RhZnSb in F-43m, cubic by DFT-LDA => D(E) averaged from about 0.2 eV below to about 0.2 eV above E_F 0.571 states/eV per atom, mean carrier speed at the Fermi energy 7.520 10⁵ m/s
Ru3B in Cmcm, orthorhombic by r2SCAN+D3(BJ)-ATM+SOC => D(E) averaged from about 0.2 eV below to about 0.2 eV above E_F 0.763 states/eV per atom
ZrTiPt2Si2(010) slab in Pmc2_1, orthorhombic, 14.9 Å thin film by DFT (PBEsol) => D(E) averaged from about 0.2 eV below to about 0.2 eV above E_F 0.593 states/eV per atom
BaHfAs2 in P6_3/mmc, hexagonal by DFT-LDA => D(E) averaged from about 0.2 eV below to about 0.2 eV above E_F 0.200 states/eV per atom
Fe3Si(0001) slab in P6_3/mmc, hexagonal, 6.1 Å thin film by rVV10 => D(E) averaged from about 0.2 eV below to about 0.2 eV above E_F 1.050 states/eV per atom, spin polarization ratio near the Fermi energy -16.55 %, largest atomic spin magnetic moment 2.076 Bohr magnetons, magnetocrystalline anisotropy energy (positive for an easy axis) 0.149 meV per atom, magnetocrystalline anisotropy energy per unit film area (positive for an easy axis) 1.320 mJ/m², orbital moment of the most magnetic element 0.054 Bohr magnetons
Hf2Ni4ZnAl(10-10) slab in P-3m1, trigonal, 7.0 Å thin film by DFT (PBEsol) => D(E) averaged from about 0.2 eV below to about 0.2 eV above E_F 0.607 states/eV per atom
V2FePt6(10-10) slab in P-62m, hexagonal, 19.1 Å thin film by r2SCAN meta-GGA (remark: not the ground state) => D(E) averaged from about 0.2 eV below to about 0.2 eV above E_F 0.743 states/eV per atom, spin polarization ratio near the Fermi energy 5.87 %, largest atomic spin magnetic moment 3.416 Bohr magnetons
LaYPd2In4(010) slab in Amm2, orthorhombic, 11.4 Å thin film by WC (remark: doubtful) => D(E) averaged from about 0.2 eV below to about 0.2 eV above E_F 0.574 states/eV per atom
Ti5NbCo4(110) slab in P4/mmm, tetragonal, 8.3 Å thin film by BEEF-vdW => D(E) averaged from about 0.2 eV below to about 0.2 eV above E_F 0.927 states/eV per atom, spin polarization ratio near the Fermi energy 20.04 %, largest atomic spin magnetic moment 0.796 Bohr magnetons
Au2Al(100) slab in Pnma, orthorhombic, 6.8 Å thin film by r2SCAN meta-GGA => D(E) averaged from about 0.2 eV below to about 0.2 eV above E_F 0.381 states/eV per atom
Pd2Ga2Al in P-3m1 by r2SCAN+rVV10 => D(E) averaged from about 0.2 eV below to about 0.2 eV above E_F 0.220 states/eV per atom
Au8Ga3Sn2 in C2/m, (100) surface, 6.7 Å film by r2SCAN meta-GGA (remark: doubtful) => D(E) averaged from about 0.2 eV below to about 0.2 eV above E_F 0.368 states/eV per atom